{"compound": "monoclinic HfO2", "system": "(H(i) + Ba(Hf)) complex, charge 0, spin 1/2, about C1 symmetry, nucleus: Hf with 8 O at 2.04 to 2.88 Å, 2.15 Å from the atom with the most spin", "method": "HSE", "remark": "this charge is never the stable one; the isotropic part lacks core polarization", "isotropic ¹⁷⁷Hf hyperfine coupling a [MHz]": -9.99, "axial ¹⁷⁷Hf hyperfine coupling b (A∥ = a + 2b) [MHz]": -0.53}